DFT results

Calculations on Nb on In's site in In3AlAs4 (space group P-43m) (an ordered alloy) with DD-RSH-CAM yield a 300 K emission peak width (FWHM) for capture of a CBM electron by the +1 charge state of 0.20 eV.

Calculations on a substitutional Li impurity at the Al site (LiAl) in Al7ScN8 (space group Cm) (ordered-alloy cell, site 2a, N coordination number 4, mean interatomic distance to these N atoms 1.91 Å) with HSE06 hybrid DFT (remark: a lower state may be missing) yield a 300 K emission peak width (FWHM) for capture of a CBM electron by the -1 charge state of 0.58 eV.

Calculations on a substitutional Ir impurity at the Zn site (IrZn) in zinc monoselenide with HSE06 hybrid DFT yield a 300 K emission peak width (FWHM) for capture of a CBM electron by the +1 charge state of 0.30 eV.

Calculations on a substitutional Ag impurity at the Al site (AgAl) in Al7BN8 (space group Cm) (ordered alloy, Wyckoff position 4b, coordinated by 4 N at an average distance of 1.90 Å) with HSE06 hybrid DFT yield a 300 K emission peak width (FWHM) for capture of a CBM electron by the -1 charge state of 0.55 eV.

With DD-RSH-CAM, we obtain for a substitutional Cu impurity at the Si site (CuSi) in zircon-type hafnium(IV) silicate (remark: this method missed its lab check on levels) a 300 K emission peak width (FWHM) for capture of a CBM electron by the -1 charge state of 0.83 eV.

Calculations on a substitutional vanadium impurity at the Al site in AlGaSb2 (space group P-4m2) (chemically ordered alloy) with DD-RSH-CAM (remark: this method missed its lab check on levels) yield a 300 K emission peak width (FWHM) for capture of a CBM electron by the 0 charge state of 0.22 eV.

With DD-RSH-CAM, we obtain for a substitutional Cr impurity at the Al site (CrAl) in YAG (yttrium aluminium garnet) (lattice site of multiplicity 16 and Wyckoff letter a, bonded to 6 O, bond lengths averaging 1.92 Å) (remark: this method missed its lab check on levels) a 300 K emission peak width (FWHM) for capture of a CBM electron by the +1 charge state of 0.77 eV.

Calculations on a substitutional Pd impurity at the Al site (PdAl) in Al3InP4 (space group P-43m) (chemically ordered alloy) with DD-RSH-CAM yield a 300 K emission peak width (FWHM) for capture of a CBM electron by the 0 charge state of 0.28 eV.

Calculations on Ti in an interstitial position (Ti_i) in zinc-blende ZnS (space group F-43m) with HSE06 hybrid DFT (remark: a lower state may be missing; this method missed its lab check on levels) yield an emission linewidth at 300 K for hole capture by the +1 charge state of 0.32 eV.

With HSE06 hybrid DFT, we obtain for Fe in an interstitial position (Fe_i) in zinc-blende cadmium monosulfide (remark: a lower state may be missing; this method missed its lab check on levels) an emission linewidth at 300 K for hole capture by the +1 charge state of 0.55 eV.

Calculations on a substitutional Si impurity at the S site (SiS) in Ge4Se3S (space group P-1) (chemically ordered alloy) with DD-RSH-CAM (remark: may be too deep; a charge may not be stable) yield a 300 K emission peak width (FWHM) for capture of a CBM electron by the -1 charge state of 0.22 eV.

With DD-RSH-CAM, we obtain for a substitutional W impurity at the Ga site (WGa) in AlGa7As8 (space group F-43m) (ordered-alloy cell, site 4a, As coordination number 4, mean interatomic distance to these As atoms 2.46 Å) an emission linewidth at 300 K for hole capture by the 0 charge state of 0.23 eV.

Calculations on a substitutional Cr impurity at the Si site (CrSi) in disilicon dinitride oxide (space group Cmc2_1) with HSE06 hybrid DFT (remark: this method missed its lab check on levels) yield a 300 K emission peak width (FWHM) for capture of a CBM electron by the 0 charge state of 0.86 eV.

Calculations on a substitutional Ti impurity at the Zn site (TiZn) in Zn3MgSe4 (space group P-43m) (chemically ordered alloy) with HSE06 hybrid DFT (remark: this method missed its lab check on levels) yield an emission linewidth at 300 K for hole capture by the 0 charge state of 0.33 eV.

With HSE06 hybrid DFT, we obtain for a substitutional Ag impurity at the Al site (AgAl) in Al3YN4 (space group Cm) (ordered-alloy cell, site 2a, N coordination number 4, mean interatomic distance to these N atoms 1.96 Å) a 300 K emission peak width (FWHM) for capture of a CBM electron by the -1 charge state of 0.49 eV.

With DD-RSH-CAM, we obtain for a substitutional Hf impurity at the Mg site (HfMg) in ZnMgSe2 (space group P-4m2) (chemically ordered alloy) an emission linewidth at 300 K for hole capture by the +1 charge state of 0.34 eV.